Simulation summary

Calculations on the aqueous cleavage of the Si-O bond of Si(OH)3-OSi(OH)F2 (a cluster model of SiO2) by HF2⁻ (3 further explicit waters, etchant at 1 mol/L, associative path) with ωB97M-V/C-PCM//B3LYP-D4 (remark: this method missed its lab check) yield a ΔG‡ at 25 °C (maximum rise in G from the reactants or any prior minimum) of 36.3 kJ mol⁻¹ and a base-10 logarithm of the per-bond Eyring rate in s⁻¹ at 25 °C and an etchant concentration of 1 mol L⁻¹ of 6.4. With r2SCAN+rVV10, we obtain for an S atom (in CoHS; bonded to H and Co; accepting an H bond from O) of the adsorbed product of the step O-Co(C5H5)* + H2S → O-Co(SH)* + CpH (earlier: CoCp2 binds at O-H and loses Cp as CpH) on α-cristobalite SiO2(101) slab with single (Q3) silanols at a coverage of 4.9 nm⁻² (adsorbed at an areal density of 0.61/nm²) (remark: the product may have lower forms) a sulfur–hydrogen bond length of 1.35 Å, a sulfur–cobalt bond length of 2.19 Å, a H···A distance as acceptor A in O–H···A of 2.17 Å and a Δz above the uppermost heavy atom of the adsorbate-free surface of 1.8 Å. With rev-vdW-DF2, we obtain for CH2OH adsorbed on the (111) face of rhodium with an existing adlayer of 1.9 acac/nm² (1.57 nm² cell, acac: acetylacetonate) (remark: this method missed its lab check on clean surfaces; the clean surface's cell may differ in width) an adsorption energy penalty vs. the clean surface (positive = weaker binding) of -0.09 eV. Calculations on one HF molecule in GeS2 (amorphous) (site of lowest insertion energy in one supercell, nearest atom of the unperturbed glass 2.52 Å from its center, tightest contact H–S 1.92 Å, thermal motion neglected) with r2SCAN+rVV10 (remark: a learned potential made the glass) yield a highest harmonic frequency from the guest-only partial Hessian of 2720 1/cm, a 2nd highest harmonic frequency from the guest-only partial Hessian of 880 1/cm, a 3rd highest harmonic frequency from the guest-only partial Hessian of 760 1/cm, a rigid-host harmonic frequency ω of guest mode 4 (in descending order of frequency) of 230 1/cm, a rigid-host harmonic frequency ω of guest mode 5 (in descending order of frequency) of 140 1/cm and a rigid-host harmonic frequency ω of guest mode 6 (in descending order of frequency) of 90 1/cm.